[DFT-r2SCAN] Ni8GeSi7 (space group Cm), Ag substituting for Ni (site 4 of 6), 12.5% Ag: lattice constant a = 11.40 Å, lattice constant c = 5.271 Å, mean distance from the doped site to its 10 nearest neighbours = 2.603 Å, change in volume per atom = 5.034 %
[PBE+D3(BJ)] Pt3TeSe5 (space group P3m1): lattice constant a = 3.826 Å, lattice constant c = 14.52 Å
[DFT-PBE] TaW2 (space group Fmmm): lattice constant a = 3.213 Å, lattice constant b = 4.579 Å, lattice constant c = 13.62 Å, density = 18.18 g/cm³, mean distance to the nearest neighbour = 2.751 Å, shortest distance between two atoms = 2.729 Å
[DFT-PBEsol] Al2CS (space group R3m), As substituting for S, 14.3% As: lattice constant a = 3.447 Å, lattice constant c = 18.16 Å, mean distance from the doped site to its 4 nearest neighbours = 2.390 Å, change in volume per atom = 1.268 %
[DFT-PBEsol] AlGaP2 (space group R3m), Ge substituting for P (next to 1 Al and 3 Ga), under +4.5% of biaxial strain in the (0001) plane ({111} on the underlying cubic axes), 1 in 14: lattice constant a = 4.031 Å, lattice constant c = 18.49 Å, mean distance from the doped site to its 4 nearest neighbours = 2.472 Å, change in volume per atom = -0.076 %
[DFT-PBEsol] Cu4InGa3O8 (space group P-3m1), Cl substituting for O (site 3 of 4), 12.5% Cl: lattice constant a = 3.048 Å, lattice constant c = 24.53 Å, mean distance from the doped site to its nearest neighbour = 2.090 Å, change in volume per atom = 6.696 %
[DFT-PBEsol] BiSb3SeTe5, P substituting for Te (site 1 of 5) in a sheet, 20% P: lattice constant a = 4.072 Å, lattice constant b = 7.081 Å, height between the outermost atoms = 7.596 Å, mean distance from the doped site to its 3 nearest neighbours = 2.643 Å, change in area per atom = -6.153 %
[DFT-PBEsol] HgPb3SeTe3 (space group Amm2): lattice constant a = 4.532 Å, lattice constant b = 12.12 Å, lattice constant c = 9.267 Å, density = 8.377 g/cm³, mean distance to the nearest neighbour = 2.900 Å, shortest distance between two atoms = 2.889 Å
[DFT-PBEsol] GeSiN2O (space group Cm): lattice constant a = 5.637 Å, lattice constant b = 9.111 Å, lattice constant c = 4.994 Å, density = 3.749 g/cm³, mean distance to the nearest neighbour = 1.712 Å, β of the conventional cell = 90.50 °
[DFT-PBE] Zn5MgS6 (space group Cm): lattice constant a = 14.36 Å, lattice constant b = 3.876 Å, lattice constant c = 9.243 Å
[DFT-r2SCAN] WThB4 (space group Cmmm), Mn substituting for W, 1 in 4: lattice constant a = 7.502 Å, lattice constant b = 9.648 Å, lattice constant c = 3.747 Å, mean distance from the doped site to its 11 nearest neighbours = 2.448 Å, change in volume per atom = -0.589 %
[DFT-PBEsol] ZnCdS2 (space group P3m1), Sb substituting for Cd, 11.1% Sb: lattice constant a = 3.918 Å, lattice constant c = 6.665 Å, mean distance from the doped site to its 4 nearest neighbours = 2.654 Å, change in volume per atom = 1.035 %
[DFT-PBEsol] GeSi2 (space group P3m1), As substituting for Si (site 1 of 8), 1 in 32: lattice constant a = 3.900 Å, lattice constant c = 19.05 Å, mean distance from the doped site to its 4 nearest neighbours = 2.468 Å, change in volume per atom = 0.214 %
[DFT-PBEsol] MnNaSb (space group P4/nmm), Cr substituting for Mn, 1 in 8: lattice constant a = 4.286 Å, lattice constant c = 7.438 Å, mean distance from the doped site to its 4 nearest neighbours = 2.705 Å, change in volume per atom = -0.880 %
[DFT-PBE] CaBaSb4 (space group Pm), Cd substituting for Sb (site 4 of 4), 1 in 16: lattice constant a = 4.805 Å, lattice constant b = 4.480 Å, lattice constant c = 9.315 Å, mean distance from the doped site to its 2 nearest neighbours = 2.948 Å, change in volume per atom = -0.266 %
[DFT-PBEsol] Sn2Ge5Si (space group P3m1): lattice constant a = 4.145 Å, lattice constant c = 13.60 Å
[DFT-r2SCAN] Ta2WNb2 (space group Fmm2): lattice constant a = 3.264 Å, lattice constant b = 4.654 Å, lattice constant c = 23.10 Å, density = 13.85 g/cm³, mean distance to the nearest neighbour = 2.793 Å, mean distance from Ta to its 8 nearest neighbours = 2.842 Å
[DFT-r2SCAN] SnSiO4 (space group P2): lattice constant a = 5.114 Å, lattice constant b = 5.654 Å, lattice constant c = 9.742 Å, density = 3.738 g/cm³, mean distance to the nearest neighbour = 1.704 Å, β of the conventional cell = 94.16 °
[DFT-PBE] HfTiCN (space group R3m): lattice constant a = 3.155 Å, lattice constant c = 15.42 Å
[DFT-PBE] SnSi3Ge4 (space group Cm), C substituting for Ge (site 3 of 4), 25% C: lattice constant a = 14.41 Å, lattice constant b = 3.776 Å, lattice constant c = 6.725 Å, mean distance from the doped site to its 4 nearest neighbours = 2.127 Å, change in volume per atom = -14.84 %
[DFT-r2SCAN] Ge3C (space group Cm), Sb substituting for Ge (site 1 of 12), 1 in 36: lattice constant a = 6.337 Å, lattice constant b = 3.659 Å, lattice constant c = 24.15 Å, mean distance from the doped site to its 3 nearest neighbours = 2.461 Å, change in volume per atom = 1.294 %
[DFT-PBEsol] LiInTa2N4 (space group F222): lattice constant a = 6.145 Å, lattice constant b = 6.146 Å, lattice constant c = 8.903 Å, density = 10.66 g/cm³, mean distance to the nearest neighbour = 2.173 Å, mean distance from Ta to its 6 nearest neighbours = 2.182 Å
[DFT-r2SCAN] Ga6AsSb5 (space group Cm): lattice constant a = 15.92 Å, lattice constant b = 4.267 Å, lattice constant c = 10.21 Å
[DFT-PBEsol] FeRuBi2O6 (space group R3), Ni substituting for Fe, 1 in 4 (remark: not the ground state): lattice constant a = 5.614 Å, lattice constant c = 13.23 Å, mean distance from the doped site to its 6 nearest neighbours = 2.051 Å, change in volume per atom = -0.587 %